Calculated properties

Task: estimate the WC result for Nb₂MnTe₄ (space group C2/m, No. 12) (120° magnetic spiral).
Answer: magnetization M 0.00 μ_B/atom